Simulation summary

Q: What does N12 give for La3AgAl3Ge2 (P31m)?
A: The DOS within ~0.4 eV of E_F is 0.493 states/eV per atom.

Task: estimate the GGA-PBEsol result for a neutral Ge_{Mg} center in MgLaRu2Ge2 (P4mm) (24 atoms per supercell).
Answer: DOS within ~0.4 eV of E_F 0.479 states/eV per atom

Q: What does HSE06 give for Sc4HfTiO10 (Cm)?
A: The theoretical maximum bandgap in the neighbourhood of the Fermi energy is 4.989 eV and the theoretical energy of the lowest unoccupied state relative to the highest occupied state is 4.989 eV.

Q: What does GGA-PBEsol give for CaCu4Al7Pb (C2) (close pair)?
A: The DOS within ~0.4 eV of E_F is 0.274 states/eV per atom and the E_int of the pair (< 0 for attraction) is 0.050 eV.

Q: What does r²SCAN+D3(BJ) give for Hf2TaS5Te (P3m1)?
A: The DOS within ~0.4 eV of E_F is 0.323 states/eV per atom.

Task: estimate the r²SCAN+D3(BJ) result for Na5Cl4Br (C2/m) (remark: doubtful: it includes the strain energy of another functional's geometry).
Answer: heat of formation -2.12 eV per atom

Task: estimate the optB86b-vdW result for a W_{Si} center (site 4 of 5) in 15R-SiC (R3m) (substituted fraction x = 1/35).
Answer: net spin magnetisation per cell 2.002 μB and largest atomic spin magnetic moment 1.325 μB

Q: What does r²SCAN+SOC give for a Si_{As} center in Ba2Ag2AsSb (P-6m2) (substituted fraction x = 1/4)?
A: The ΔE_sub is 1.79 eV.

Task: estimate the r²SCAN+SOC result for Au3Sn2Bi2(110) (C2/m) (slab thickness = 8.1 Å).
Answer: work function Φ 4.07 eV

Task: estimate the HSE06 result for LaPdSn2(100) (Cmcm) (slab thickness = 4.5 Å).
Answer: theoretical bandgap 0.00 eV

Q: What does HSE06 give for Ba2Sc2Au2Te5Se (Pm)?
A: The crystallographic density D_x is 6.738 g/cm3, the mean nearest-neighbour distance is 2.909 Å, the a-axis lattice constant is 8.730 Å, the unit-cell parameter b is 4.323 Å, the cell parameter along the c axis is 10.01 Å and the lattice parameter β (conventional cell) is 105.7 degrees.

Task: estimate the r²SCAN result for BeCd3Se4 (P-43m).
Answer: polycrystalline longitudinal elastic wave velocity v_l 3.987 km s⁻¹, aggregate shear-wave velocity V_S 1.968 km s⁻¹ and Debye temperature derived from elastic moduli 223.5 K

Task: estimate the r²SCAN result for AgZnIn (P3m1).
Answer: DOS within ~0.4 eV of E_F 0.329 states/eV per atom

Task: estimate the GGA-PBEsol result for the (101) surface of Sr3Ti2O6 (I4/mmm) (3.8 Å film).
Answer: work function Φ 2.64 eV

Task: estimate the PET-OMat-S (machine-learned potential) result for Zr3TiTa4Ge4 (Amm2).
Answer: aggregate shear-wave velocity V_S 2.408 km s⁻¹ and Debye temperature derived from elastic moduli 304.2 K

Task: estimate the HSEsol result for V4InGaC2 (P-6m2).
Answer: theoretical bandgap 0.00 eV